Simulation summary

Crystal	Symmetry	System	Functional	Remark	Result
clean CuO(111) slab	-	reaction Cu* + Hhfac(g) → Cu(hfac)* + H* (on O) at a top Cu atom (originally bonded to 3 O), 1.39 nm² cell	HSE06-D3(BJ)//r2SCAN+rVV10	not checked against measurements; r2SCAN+rVV10 distorts this crystal's cell	ligand uptake energy (negative = exothermic) -2.31 eV
gas-phase dissociation SiMe3(StBu) → SiMe3 + StBu	-	-	r2SCAN-D4//ωB97X-D3(BJ)	not checked against measurements	BDE(0 K) 3.64 eV
Nb3Sb	Pm-3n, no. 223	r2SCAN structure	DFT (r2SCAN)	-	⟨vF⟩ 3.68 ×10⁵ m/s
gas-phase electron-impact dissociative ionization e + MoF3(NH2) → MoF3⁺ + NH2 + 2e	-	-	CCSD(T)//ωB97X-D3(BJ)	not checked against measurements	Eth (thermochemical, 0 K) 12.43 eV
CCHCCHCH(C)O* + O* → CCHCCCH(C)O* + OH* on Ru(10-15)	-	-	r2SCAN+rVV10//rev-vdW-DF2	the same calculation in rev-vdW-DF2 missed its lab check	E_act vs. separately adsorbed reactants 1.96 eV
amorphous HfO2 with 6.7×10¹⁴ OH/cm²	-	reaction [C2H3O2]* + Hf(NEtMe)4 → NEtMe* + [C2H3O2]Hf(NEtMe)3* (Hf(NEtMe)4 = tetrakis(ethylmethylamido)hafnium) at a full inhibitor layer of acetic acid (bound by AcOH + OH* → C2H3O2* + H2O; 6.7 per nm²), less one molecule per cell,, 1.19 nm² cell	HSE06-D3(BJ)//r2SCAN+rVV10	not checked against measurements; an unconfirmed saddle; crowded by its periodic images; one patch of a glass that a learned potential made	activation energy from the adsorbed state 2.00 eV
monoclinic (P21/c) HfO2 with La on 3.12% of the cation sites and Nb on 3.12% of the cation sites	-	stress-free, one quasi-random Hf30LaNbO64 cell	DFT (LDA)	not checked against measurements	shortest cell edge in the pseudocubic setting 5.065 Å; length of the middle pseudocubic axis 5.157 Å; longest pseudocubic axis 5.218 Å
dissociation step *Mo(C2H4)Cl3 → *MoCl3 + *C2H4 on the (110) facet of Mo	-	-	RPBE//rev-vdW-DF2	further bonds break past the saddle	forward activation barrier from the adsorbed reactant 0.50 eV
monoclinic (P21/c) HfO2 with C on 6.25% of the cation sites	-	stress-free, one quasi-random Hf30C2O64 cell	hybrid DFT (HSE06)	-	εr^S (static, mean) 16.0; smallest principal value of εr^S (static) 14.2; intermediate principal static dielectric constant at constant strain 16.6; largest principal low-frequency dielectric constant, clamped (fixed strain) 17.2
Hf-doped zinc-blende Al0.75Sc0.25N (6.25% of cation sites) with 2.08% compensating cation vacancies	-	stress-free, one quasi-random Al32Sc12Hf3N48 cell	DFT (LDA)	not checked against measurements	total energy relative to the wurtzite structure 134.2 meV per formula unit
gas-phase reaction CHCCHCCHCHO → CHCCCCHCHO + H	-	-	r2SCAN-D4//PBE0-D3(BJ)	not checked against measurements	298 K enthalpy of reaction 302.9 kJ mol⁻¹
the aqueous half-reaction [Ce(OH)(H2O)7]³⁺ + H⁺ + e⁻ ⇌ [Ce(H2O)8]³⁺	-	-	ωB97M-V/SMD//B3LYP-D4 with no outer waters	this method missed its lab check; the method's mean absolute error on like measurements is 0.49 V	standard reduction potential E° versus the standard hydrogen electrode 2.22 V
HBr on α-cristobalite SiO2 (101) with 4.9 F per square nanometre	-	coverage 0.61 per nm², intact	ωB97M-V//r2SCAN+rVV10	not checked against measurements	adsorption energy, negative when adsorption is favourable -0.23 eV
gas-phase reaction e + CaCl → Cl⁺ + Ca + 2e	-	-	B2GP-PLYP-D3(BJ)//ωB97X-D3(BJ)	not checked against measurements	Eth (thermochemical, 0 K) 17.01 eV
Si(100)-2×1 with the dangling bond of every dimer atom saturated by one H	-	etch step (*Si)2(*SiH)CF + HF(g) → (*Si)(*SiH)CHF + *SiF (HF breaking the C-Si back bond; C in place of the reacting Si atom), 1.18 nm² cell	HSE06-D3(BJ)//r2SCAN+rVV10 with a ωB97M-V cluster correction	not checked against measurements	adsorption energy E_ads before reaction (negative = exothermic) -0.36 eV; product energy relative to the separated reactants -0.92 eV
the product complex of the gas-phase ligand exchange GeH4 + AlCl3 → GeH3Cl + AlHCl2	-	singlet	PBE0-D3(BJ)//ωB97X-D3(BJ)	not checked against measurements	enthalpy relative to the separated reactants at 298 K 22.6 kJ mol⁻¹
aqueous conversion of [Zn(C3H4N2)(OH)(H2O)3]⁺ (trigonal bipyramidal, singlet, ligand bound by 1 ring N, protonated at ring N) to [Zn(C3H3N2)(H2O)5]⁺ (octahedral, singlet, ligand bound by 1 ring N)	-	balanced by liquid water; ligand, in any protonation state: imidazole	LC-ωPBE-D3(BJ)/SMD//B3LYP-D4 with no outer waters	not checked against measurements	standard Gibbs free energy change at 25 °C 31.0 kJ mol⁻¹
H2O impurity (one molecule, intact or as two OH) in amorphous 10:1:1 In-Ga-Zn oxide	-	at a site beside a void where it rests at charge 0 as two hydroxyls, with O bonded to In at 2.15 Å, In at 2.17 Å, and O bonded to In at 2.22 Å, In at 2.23 Å, In at 2.25 Å	DD-PBE0	a learned potential made the glass; not checked against measurements, and a related check on crystals missed; one site in one model	energy difference ΔE (two hydroxyls minus intact molecule) -1.27 eV
HfZrO4	P-1	H on O's site, an ordered alloy, on the 2i site with 1 Hf + 2 Zr + 1 O neighbours at a mean 2.20 Å	DFT (r2SCAN)	-	d_min(H–Zr), q = 0 2.09 Å; off-center displacement of H (charge state 0) 0.10 Å; d_min(H–Hf), q = -1 2.02 Å; off-center displacement of H (charge state -1) 0.47 Å
gas-phase dissociative electron attachment e⁻ + Ge(NHMe)(NEtMe) → Ge(NEtMe) + NHMe⁻	-	-	B2GP-PLYP-D3(BJ)//ωB97X-D3(BJ)	not checked against measurements	Eth (thermochemical, 0 K) 2.94 eV
AlN	-	arsenic-on-nitrogen substitution (AsN), charge +2, spin 1, about Cs symmetry, nucleus: N with 4 Al at 1.85 to 1.91 Å, 3.13 Å from the atom with the most spin, mean of 2 alike	hybrid DFT (HSE06)	-	isotropic hyperfine parameter A_iso of ¹⁴N 4.17 MHz; ¹⁴N dipolar HFCC A_dip (A∥ = A_iso + 2A_dip) 2.73 MHz; quadrupolar coupling constant CQ for nitrogen-14 -0.47 MHz; asymmetry parameter η 0.66; net spin within the atom's Voronoi cell 0.098 electrons; PAW-sphere s spin population of the atom 0.004 electrons
isolated neutral Cl–Ge atom pair	-	lowest electronic state found, head-on collision, by centre-of-mass energy	scalar-relativistic PBE0	not checked against measurements	r_min at 1000 eV 0.511 Å; r_min at 3000 eV 0.3382 Å
cubic rocksalt (B1) Al0.83Sc0.17N with 50% gallium substitution on the cation sublattice	-	stress-free, one quasi-random Ga24Al16Sc8N48 cell	HSE06 on r2SCAN+rVV10 geometries	not checked against measurements	VBM relative to wurtzite, aligned at the anions 0.66 eV; CBO with respect to the wurtzite phase (anion-aligned, positive if higher than in wurtzite) -0.29 eV
wurtzite AlN with Er on 16.7% of the cation sites	-	stress-free, one quasi-random Al40Er8N48 cell, lowest unconstrained path found for polarization reversal in 48 formula units	r2SCAN+rVV10	4f levels left out	volume per cation site at the transition state 23.19 Å³; transition-state c/a ratio 1.594; computed band gap Eg (at the transition state) 3.47 eV